With r²SCAN+rVV10, we obtain for rhombohedral Na4Sc3CrTe8 in No. 166 a Curie-Weiss temperature θCW of -59 K.
With r²SCAN+U+rVV10, we obtain for monoclinic KTlMnBr4 in No. 11 a Curie-Weiss temperature θCW of -4.8 K.